First-principles data

Compound & Symmetry & Theory & Bulk modulus [GPa] \\
\hline
Ru3Rh2NiAl6 & Immm & SevenNet-l3i5 (machine-learned potential) & 206 \\